Calculated properties

formula; symmetry; system; functional; remark; theoretical bandgap [eV]; expt.
gamma-Ca2SiO4; Pnma; -1.5% biaxial strain in the (001) plane; HSE06@PBE; -; 6.1; -
vacancy-ordered double perovskite rubidium hexachlorotitanate; Fm-3m, no. 225; -; PBEsol; -; 2.1; -
ZrHf3O8; Pmm2, no. 25; -; HSE06; -; 6.0; -
SnSi4Ge5; R3m, no. 160; -; AM05; doubtful: so small a gap may close between the k-points; 0.0; -
PbCdTe2; P3m1, no. 156; -; HSE06@PBE; doubtful: differences from other cells or methods may come from unequal k-meshes, smearings or other settings; 0.9; -
LiBeP; P4/nmm, no. 129; -; HSE06@PBE; -; 1.8; -
MoN2 (molybdenum dinitride); P6_3/mmc, no. 194; -; GW (G₀W₀@PBE); -; 1.5; -
Ge2CO6; C2; -; HSEsol; -; 5.6; -
SiO2 (silica); Pna2_1, no. 33; -; LDA; -; 5.4; SiO2 (amorphous, fused silica): band gap 9.0 eV (298 K)
TaSnO4; Cmmm, no. 65; under 3 GPa; PBE; -; 0.0; -
Si3C2Ge; Imm2, no. 44; (001) biaxial strain, ε = -2%; LDA; -; 0.0; -
PbSnSSe; Pm, no. 6; (001) biaxial strain, ε = -2%; GW (G₀W₀@PBE); -; 0.5; -
ZrGeSi; P2; at 8 GPa; PBE; -; 0.0; -
Cs2BaSi4; Ima2, no. 46; -; LDA; -; 1.1; -
hexagonal lanthanum oxysulfide; P-3m1, no. 164; +2.4% (11-20) biaxial strain, out-of-plane dimension fixed; HSE06@PBE; -; 4.1; -
Cd2InAl3O8; Cm, no. 8; (001) biaxial strain, ε = +4.5%; HSE06@PBE; -; 2.4; -